Calculated properties

At the DFT-HSE06 level, an O vacancy with added H near the interface of Al2O3 on cation-terminated In0.5Ga0.5As(001) (0.1 Å into the In0.5Ga0.5As from interface 1, the upper cation-terminated (001) face of In0.5Ga0.5As against Al2O3) (remark: one site in one model; the passivant doesn't stay bonded at the defect; not checked against measurements) shows an energy of reaction for passivation, with the atomic chemical potential fixed by H2 molecules and EF at the centre of the In0.5Ga0.5As band gap (negative if energy is released) of -0.17 eV. At the HISS level, N on Si's site with added H near the interface of pseudomorphic Si0.5Ge0.5 on Si(001) (located in Si, interface 1 at a distance of 3.1 Å) (remark: one site in one model; not checked against measurements) shows an energy of reaction for passivation, with the atomic chemical potential fixed by H2 molecules and EF at the centre of the Si0.5Ge0.5 band gap (negative if energy is released) of -0.75 eV. According to DFT-r2SCAN, an O vacancy with added 2 H near the interface of Al-doped HfO2/SiO2 on Si(001) (0.5 Å into the amorphous SiO2 from interface 2, the first interface of SiO2 with HfO2) (remark: one site in one model; not checked against measurements) has an energy of the passivation reaction with respect to free H2 molecules, for a Fermi level at the center of the Si bandgap (negative values exothermic) of -0.20 eV. At the HISS level, N on O's site with added H near the interface of amorphous SiO2 on amorphous InGaZnO4 (1.3 Å into the amorphous InGaZnO4 from interface 1) (remark: one site in one model; includes a wider rearrangement of the stack; an unsure charge correction; the passivant doesn't stay bonded at the defect; not checked against measurements) shows a passivation reaction energy referenced to H2 molecules, with the Fermi level at mid-gap of amorphous InGaZnO4 (negative = exothermic) of -2.30 eV. At the DFT-r2SCAN level, an N dangling bond (back-bonded to two Si atoms) with added H near the Si3N4/Si(001) interface (3.3 Å deep in a-Si3N4, measured from interface 2) (remark: one site in one model; a lower structure may be missing; not checked against measurements) shows an energy of the passivation reaction with respect to free H2 molecules, for a Fermi level at the center of the Si bandgap (negative values exothermic) of -1.50 eV. At the HISS level, missing O atom with H added, near the boundary of amorphous Al2O3 on amorphous SiO2 (1.2 Å deep in a-Al2O3, measured from interface 2) (remark: one site in one model; a lower structure may be missing; not checked against measurements) shows a passivation reaction energy referenced to H2 molecules, with the Fermi level at mid-gap of amorphous Al2O3 (negative = exothermic) of -0.24 eV. According to HISS, the B_Si–H complex near the Si(001)/Si4O5N2 interface (located in Si, interface 1 at a distance of 7.7 Å) (remark: one site in one model; not checked against measurements) has an energy of the passivation reaction with respect to free H2 molecules, for a Fermi level at the center of the Si bandgap (negative values exothermic) of 0.31 eV. At the HISS level, an N vacancy with added 2 H near the interface of Si3N4 on the polar faces of GaN (5.1 Å into the amorphous Si3N4 from interface 1, the Ga face, (0001), of GaN against Si3N4) (remark: one site in one model; includes a wider rearrangement of the stack; the passivant doesn't stay bonded at the defect; not checked against measurements) shows an energy of reaction for passivation, with the atomic chemical potential fixed by H2 molecules and EF at the centre of the GaN band gap (negative if energy is released) of -1.15 eV. According to HISS, Ge_db + H (site back-bonded to three Ge) near the interface of a GeO2 film on a Ge(001) substrate (located in Ge, interface 2 at a distance of 1.4 Å) (remark: one site in one model; a lower structure may be missing; not checked against measurements) has an energy of the passivation reaction with respect to free H2 molecules, for a Fermi level at the center of the Ge bandgap (negative values exothermic) of -0.58 eV. At the DFT-r2SCAN level, N on Si's site with added H near the interface of SiO2 on Si0.75Ge0.25(001) strained to Si (z = 8.1 Å into Si0.75Ge0.25, with z = 0 at interface 1) (remark: one site in one model; the passivant doesn't stay bonded at the defect; not checked against measurements) shows an energy of reaction for passivation, with the atomic chemical potential fixed by H2 molecules and EF at the centre of the Si0.75Ge0.25 band gap (negative if energy is released) of -0.42 eV. According to HISS, an N-vacancy–2H complex near the interface of an Al2O3 overlayer on Al0.25Ga0.75N(0001) (interface 1 (Al2O3 on Ga-polar Al0.25Ga0.75N(0001)), 1.5 Å into the Al0.25Ga0.75N) (remark: one site in one model; the defect moves or rebonds away from this site; includes a wider rearrangement of the stack; a lower state of another sort isn't counted; an unsure charge correction; its depth differs with its charge; not checked against measurements) has an energy of reaction for passivation, with the atomic chemical potential fixed by H2 molecules and EF at the centre of the Al0.25Ga0.75N band gap (negative if energy is released) of 0.53 eV. According to r2SCAN+rVV10, an O dangling bond (backed by one Si) with added H near the interface of amorphous SiO2 on monolayer MoS2 (0.8 Å into the amorphous SiO2 from interface 2) (remark: one site in one model; a lower structure may be missing; the same calculation in HSE06 missed its lab check) has a ΔE_pass vs. H2 molecules, Fermi level at the monolayer MoS2 midgap (exothermic < 0) of -2.35 eV. At the HISS level, an O vacancy with added 2 H near the interface of amorphous Al2O3 on ZnO(11-20) (z = 0.5 Å into ZnO, with z = 0 at interface 1) (remark: one site in one model; the passivant doesn't stay bonded at the defect; a nearby site is lower; a lower state of another sort isn't counted; not checked against measurements) shows an energy of reaction for passivation, with the atomic chemical potential fixed by H2 molecules and EF at the centre of the ZnO band gap (negative if energy is released) of -2.28 eV. At the DFT-HSE06 level, C on O's site with added H near the interface of amorphous Al2O3 on β-Ga2O3(-201) (β-Ga2O3, d = 3.4 Å from interface 1) (remark: one site in one model; includes a wider rearrangement of the stack; an unsure charge correction; its depth differs with its charge; the passivant doesn't stay bonded at the defect; not checked against measurements) shows a passivation reaction energy (negative if exothermic) exchanging atoms with H2 molecules (Fermi level at mid-gap of β-Ga2O3) of -0.39 eV. At the DFT-r2SCAN level, a Si vacancy with added 3 H near the interface of nitrided SiO2 on 4H-SiC(11-20) (2.2 Å from interface 1, 4H-SiC side) (remark: one site in one model; the defect moves or rebonds away from this site; includes a wider rearrangement of the stack; not checked against measurements) shows an energy change on passivation with the atomic chemical potential set by H2 molecules and the Fermi level at the center of the 4H-SiC bandgap (negative if energy is released) of -5.01 eV. At the DFT-r2SCAN level, an N-vacancy–2H complex near the interface of an Al2O3 overlayer on GaN(0001) (interface 1 (Al2O3 on Ga-polar GaN(0001)), 4.1 Å into the GaN) (remark: one site in one model; not checked against measurements) shows an energy of reaction for passivation, with the atomic chemical potential fixed by H2 molecules and EF at the centre of the GaN band gap (negative if energy is released) of 0.08 eV. According to DFT-HSE06, an O vacancy with added H near the HfO2/Ge(001) interface (depth 0.4 Å into a-HfO2 above interface 1, the upper Ge(001) face) (remark: one site in one model; the passivant doesn't stay bonded at the defect; includes a wider rearrangement of the stack; not checked against measurements) has an energy of the passivation reaction with respect to free H2 molecules, for a Fermi level at the center of the Ge bandgap (negative values exothermic) of -1.08 eV. According to DFT-r2SCAN, Cu_Ga with added H near the a-HfO2/a-InGaZnO4 interface (3.1 Å deep in a-InGaZnO4, measured from interface 1) (remark: one site in one model; not checked against measurements) has a passivation reaction energy referenced to H2 molecules, with the Fermi level at mid-gap of amorphous InGaZnO4 (negative = exothermic) of -2.03 eV. According to HISS, B_Si associated with H near the interface between SiO2 and Si(001), model 3 (located in Si, interface 1 at a distance of 3.5 Å) (remark: one site in one model; not checked against measurements) has an energy of the passivation reaction with respect to free H2 molecules, for a Fermi level at the center of the Si bandgap (negative values exothermic) of -0.07 eV. According to DFT-r2SCAN, Zn_In with added H near the a-HfO2/a-In2O3 interface (3.1 Å deep in a-In2O3, measured from interface 1) (remark: one site in one model; includes a wider rearrangement of the stack; its depth differs with its charge; not checked against measurements) has a passivation reaction energy referenced to H2 molecules, with the Fermi level at mid-gap of amorphous In2O3 (negative = exothermic) of -2.53 eV. According to DFT-HSE06, Mg on Ga's site with added H near the interface of Si3N4 on the polar faces of Al0.25Ga0.75N (Al0.25Ga0.75N side of interface 1 with Si3N4 (Al0.25Ga0.75N(0001), metal polarity), distance 3.1 Å) (remark: one site in one model; its depth differs with its charge; not checked against measurements) has an energy of reaction for passivation, with the atomic chemical potential fixed by H2 molecules and EF at the centre of the Al0.25Ga0.75N band gap (negative if energy is released) of -1.39 eV. At the DFT-r2SCAN level, an O vacancy with added H near the interface of Al2O3 on Ge(001) (0.4 Å into the amorphous Al2O3 from interface 1, the upper (001) face of Ge against Al2O3) (remark: one site in one model; includes a wider rearrangement of the stack; not checked against measurements) shows an energy of the passivation reaction with respect to free H2 molecules, for a Fermi level at the center of the Ge bandgap (negative values exothermic) of -0.88 eV. According to HISS, missing O atom with 2 H atoms added, near the boundary of amorphous La2O3 on amorphous SiO2 (1.6 Å deep in a-SiO2, measured from interface 1) (remark: one site in one model; the defect moves or rebonds away from this site; the passivant doesn't stay bonded at the defect; an unsure charge correction; its depth differs with its charge; not checked against measurements) has a passivation reaction energy referenced to H2 molecules, with the Fermi level at mid-gap of amorphous La2O3 (negative = exothermic) of -2.46 eV.